Calculated properties

crystal  space group  case  method  remark  result
La₄Ni₃Sb₈  #115  Bi atom occupying a Sb lattice site (site 3 of 4), 6.25% Bi  WC  doubtful: the cells may differ in a second way, such as a distortion that only some of them made, so their differences needn't come from the stated change  N(E) within ~0.4 eV of EF 0.611 states/eV per atom
IrRhZnGa  #216  (110) surface, 4.2 Å film  SevenNet-l3i5 (machine-learned potential)  -  specific surface energy 1.51 J/m^2
PdNiF₂  #166  (11-20) surface, 8.6 Å film  HSE06  doubtful  calculated energy band gap 0.50 eV
ZrRuSi  #9  neutral Ru-on-Si antisite defect (next to 6 Ru and 3 Zr), 36-atom cell  r2SCAN  -  average nearest-neighbor outward relaxation at the defect site 0.029 Å; maximum change in position of a host atom 0.392 Å
MoCoNi2  -  (001) film, about 8 Å thick ({0001} on the underlying hexagonal axes), with Ag for the outermost Co  PBEsol  -  E_vac − EF 4.87 eV
Ca6Mg2N  Fm-3m  neutral Ca interstitial, 36-atom cell  r2SCAN+D4  -  N(E) within ~0.4 eV of EF 0.730 states/eV per atom
BaMg₃La₂  #123  neutral La vacancy, 24-atom cell  HSE06  -  N(E) within ~0.4 eV of EF 0.869 states/eV per atom
ordered EuSe₁.₅S₀.₅  #44  -  r2SCAN  -  N(E) within ~0.4 eV of EF 1.203 states/eV per atom; spin polarization around the Fermi energy 84.63 %; maximum site-projected spin moment 6.212 μ_B
La₂NBi  -  (100) surface slab, about 7 Å thick, with In for the outermost La  PBEsol  -  avg. NN distance rNN 2.459 Å; thickness between the outermost atoms 5.032 Å; minimum distance d_min from a substitution site to any atom in the rest of the slab 2.313 Å
Zr₂Ti₂TeSe₄S₃  #6  -  MACE-MPA-0 (machine-learned potential)  doubtful: it includes the strain energy of another functional's geometry  heat of formation -1.23 eV atom⁻¹
RaBe₂P₂  #139  (100) surface, 11.3 Å film  HISS  -  valence band maximum below the vacuum level 4.35 eV
MoCoGe  -  (001) surface slab, about 14 Å thick (on the ordered crystal's own axes), with Hf for the outermost Mo  PBEsol  -  magnetic moment 0.08 μB/atom
Ag₃Zn₃Al  #176  (0001) surface, 11.1 Å film  PBEsol  -  specific surface energy 0.98 J/m^2
alpha-TiAu  -  Y atom occupying a Ti lattice site, 1 in 16  r2SCAN  -  a-axis length 3.360 Å; lattice parameter c 6.105 Å; ⟨dNN⟩ (dopant site, 14-fold coordination) 3.075 Å; volumetric strain based on volume per atom 2.423 %
PtPd₃Se₈  #12  neutral Se self-interstitial, 36-atom cell, from the pure elements  SevenNet-l3i5 (machine-learned potential)  doubtful: it includes the strain energy of another functional's geometry  ΔEf 1.43 eV
Fe₅Co₂Pd₂Ni  #123  -  PBEsol  -  bulk modulus K 209 GPa
SrMnSn  #129  neutral Sn vacancy, 24-atom cell  r2SCAN+rVV10  -  maximum site-projected spin moment 4.414 μ_B
Cd₂Pt₂SiGe  #26  -  r2SCAN+rVV10  doubtful: it includes the strain energy of another functional's geometry  energy of mixing ΔE_mix (reference states: CdPtSi and CdPtGe, both in space group Pnma) -0.221 meV atom⁻¹
Zr₄Ti₇VMo₄  #107  close pair  HISS  -  N(E) within ~0.4 eV of EF 1.064 states/eV per atom
CrIr₅  #38  (110) surface, 5.7 Å film  r2SCAN  doubtful  magnetic moment 0.22 μB/atom
Ti4CuSi4  C2/m  -  MACE-MPA-0 (machine-learned potential)  -  bulk modulus K 148 GPa
Hf₂Co₂In  -  (100) surface slab, about 7 Å thick (on the ordered crystal's own axes)  PBEsol  -  N(E) within ~0.2 eV of EF 0.799 states/eV per atom
D019 Ti3Sn  P63/mmc  As substituting for Sn, 1 in 6  HSE12s  -  N(E) within ~0.4 eV of EF 0.815 states/eV per atom
LaAu₂ZnAl  #119  -  PBEsol  -  heat of formation -0.64 eV atom⁻¹
Al₄GeSiO₁₀  #38  neutral H interstitial defect, 48-atom cell, from the pure elements  MACE-MPA-0+D3(BJ) (machine-learned potential)  -  ΔEf 1.20 eV
BaAl₄O₇  #15  neutral Al vacancy (site 2 of 2), 48-atom cell  HSE06  -  average nearest-neighbor outward relaxation at the defect site 0.190 Å; maximum change in position of a host atom 0.458 Å
Nb₂Mo  #139  (001) surface, 19.4 Å film  r2SCAN+rVV10  -  N(E) within ~0.2 eV of EF 0.931 states/eV per atom
BaAu3Bi3  P63/m  (0001) surface, 9.6 Å film  PBEsol  -  specific surface energy 0.59 J/m^2
Ti4Ir3  P63/m  (10-10) surface, 12.9 Å film  HSE06  -  calculated energy band gap 0.00 eV
SrCaMg₂Zn₂Ge₄  #21  -  r2SCAN  doubtful: it includes the strain energy of another functional's geometry  energy of mixing ΔE_mix (reference states: SrMgZnGe₂ and CaMgZnGe₂, both in space group I-4m2) 3.554 meV atom⁻¹
ordered In₀.₁₂₅Ga₀.₈₇₅Sb  #25  neutral Li interstitial defect, 32-atom cell, from the pure elements  r2SCAN  doubtful: it includes the strain energy of another functional's geometry  ΔEf -0.05 eV
ordered Cd₀.₈Zn₀.₂S  #160  (11-20) surface, 6.1 Å film  LDA  -  valence band maximum below the vacuum level 6.11 eV